monoclinic Na<sub>3</sub>S<sub>3</sub>SeTa (Cm) was studied in HISS (remark: doubtful), where its hole effective mass (harmonic mean over directions) equals 2.017 m₀.
Within DFT (PBEsol), orthorhombic I<sub>2</sub>O<sub>4</sub>Pb<sub>3</sub>Se (Amm2) (remark: doubtful) is found to have a hole effective mass (harmonic mean over directions) of 0.751 m₀.
Within DFT (PBEsol), cubic AlPtTa (F-43m) is found to have a hole effective mass (harmonic mean over directions) of 0.206 m₀, a polycrystalline shear modulus in the Voigt-Reuss-Hill approximation of 84.26 GPa, a modulus of elasticity (Hill average) of 220.0 GPa, a C11 of 274.0 GPa and a C12 of 145.8 GPa.
Cs2MoOBr5 (I4mm) was studied in r2SCAN meta-GGA, where its hole effective mass (harmonic mean over directions) equals 2.434 m₀ and its highest spin moment of any atom equals 0.475 μB.
Within DFT-LDA, monoclinic As4SOSe4 (Cm, no. 8) (remark: doubtful) is found to have a hole effective mass (harmonic mean over directions) of 0.211 m₀.
Within r2SCAN meta-GGA, rhombohedral Mg<sub>3</sub>SeTe<sub>3</sub>Zn (R3m) is found to have a hole effective mass (harmonic mean over directions) of 0.398 m₀.
Sc2O2Se (P-3m1) was studied in AM05, where its hole effective mass (harmonic mean over directions) equals 0.455 m₀, its polycrystalline shear modulus in the Voigt-Reuss-Hill approximation equals 73.43 GPa, its modulus of elasticity (Hill average) equals 186.3 GPa, its C11 equals 219.8 GPa and its C12 equals 92.96 GPa.
tetragonal Cl<sub>5</sub>Cs<sub>2</sub>STa (I4mm) was studied in rev-vdW-DF2, where its hole effective mass (harmonic mean over directions) equals 1.862 m₀.
orthorhombic AlO<sub>3</sub>Sc (Pmc2<sub>1</sub>) was studied in vdW-DF-cx, where its hole effective mass (harmonic mean over directions) equals 0.992 m₀.
Within r2SCAN meta-GGA, tetragonal AsCsMg (P4/nmm) (remark: doubtful) is found to have a hole effective mass (harmonic mean over directions) of 0.749 m₀.
Within DFT (PBEsol), monoclinic La<sub>4</sub>N<sub>2</sub>S<sub>2</sub>Se (C2/m) is found to have a hole effective mass (harmonic mean over directions) of 1.064 m₀.
rhombohedral KLu<sub>2</sub>NbO<sub>6</sub> (R3) was studied in BLYP (remark: doubtful), where its hole effective mass (harmonic mean over directions) equals 3.008 m₀.
Ge2Zn3O5 (Cm) was studied in BEEF-vdW (remark: doubtful), where its hole effective mass (harmonic mean over directions) equals 1.889 m₀.
monoclinic Ba<sub>4</sub>F<sub>2</sub>O<sub>3</sub> (C2/m) was studied in HLE17 (remark: doubtful), where its hole effective mass (harmonic mean over directions) equals 4.400 m₀.
tetragonal As<sub>4</sub>MgSn<sub>2</sub>Zn (I-4) was studied in MS1, where its hole effective mass (harmonic mean over directions) equals 0.127 m₀ and its energy relative to the composition-weighted average of ZnSnAs<sub>2</sub> and MgSnAs<sub>2</sub> in their I-42d forms equals 6.562 meV per atom.
Within WC, orthorhombic Hf<sub>2</sub>N<sub>2</sub>Se (Immm) is found to have a hole effective mass (harmonic mean over directions) of 0.279 m₀.